Simulation summary

| formula | system | theory | E$_{def}$(surface) [eV] | ΔE$_{def}$ of the adsorbate [eV] | interaction energy of adsorbate and substrate frozen in their adsorbed geometries [eV] | nonlocal correlation contribution to the adsorption energy (dispersion) [eV] |
|---|---|---|---|---|---|---|
| adsorbed ethanol on the bare (111) surface of palladium | molecular adsorbate, areal density 0.95 nm⁻² | r2SCAN+rVV10 | 0.01 | 0.02 | -0.87 | -0.32 |
| SiH2Me2 adsorbed on α-cristobalite SiO2(101) with 4.9 single silanols per nm² | coverage 0.61 per nm², intact | r2SCAN+rVV10 | 0.05 | 0.02 | -0.46 | -0.22 |